Compound & Space group & Theory & Remark & Energy of mixing from MoAl5 and MoCu5 in the R32 structure [meV/atom] \\
\hline
MoAl$_{2}$Cu$_{3}$ intermetallic & C2 & PBEsol & doubtful: the cell and its end members may not have kept one structure & -34.41 \\